WC gives Sc4InSnC2 in P-6m2 (on the lattice of Ti4InSnC2) an electronic density of states near the Fermi level (within about 0.2 eV) of 0.428 states/eV per atom. PBEsol predicts that Co2 Fe3 Mn3 Pt2 in P4mm, tetragonal has an electronic density of states near the Fermi level (within about 0.2 eV) of 1.138 states/eV per atom and a spin polarization around the Fermi energy of 4.02 %. r2SCAN gives Fe6 Ge1 Mn1 in P6̄m2, hexagonal (+2.4% uniaxial strain along [11-20]) (remark: doubtful: the cells may differ in a second way, such as a distortion that only some of them made, so their differences needn't come from the stated change) an electronic density of states near the Fermi level (within about 0.2 eV) of 0.611 states/eV per atom. rSCAN gives hexagonal WC an electronic density of states near the Fermi level (within about 0.2 eV) of 0.133 states/eV per atom and a total-energy difference E − E_P4/nmm of -450.1 meV atom⁻¹.